| crystal | symmetry | case | method | volume [Å³/atom] |
|---|---|---|---|---|
| SnCu4Te4 | #2 | - | r²SCAN+rVV10 | 25 |
| Ba2AsO4F | #129 | - | r²SCAN | 21 |
| MoZnN2 | #160 | - | r²SCAN | 10 |
| Hg2S2O7 | #5 | - | r²SCAN | 20 |
| CuTiSbS4 | P4122 | - | r²SCAN+rVV10 | 20 |
| Ag3BaP | #63 | - | r²SCAN | 24 |
| Ni2InGaO5 | P-1 | - | r²SCAN+U | 11 |
| In3ScSe6 | #11 | - | r²SCAN+rVV10 | 26 |
| RbAgNO3F | #187 | - | r²SCAN | 16 |
| Ti3YN5 | #52 | - | r²SCAN | 11 |
| RuSnSi2As5 | P4mm | - | r²SCAN+rVV10 | 21 |
| ordered Ba0.5Sr0.5ZrO3 | #65 | - | HSE06 | 14 |
| RuCuO4 | #63 | - | r²SCAN+rVV10 | 11 |
| Zr2AgSi | I4/mmm | - | r²SCAN | 19 |
| Tc4WTaZr4C5 | #59 | - | r²SCAN | 13 |
| LaV3SiBi | #166 | - | r²SCAN | 21 |
| Pd5CaC3 | #1 | - | r²SCAN | 14 |
| V6Sr5O18 | #65 | NM calculation | r²SCAN | 11 |
| Be3Cu2CoFe | #107 | - | r²SCAN | 9 |
| PdHf2O5 | P21/c | - | r²SCAN | 12 |
| RbOCN | #57 | - | r²SCAN+rVV10 | 18 |
| FeOBr | #59 | - | r²SCAN+U+rVV10 | 18 |
| NbFeO2F4 | #65 | - | r²SCAN+U+rVV10 | 15 |
| CuFeRh2O5 | P-6m2 | - | HSE06 | 11 |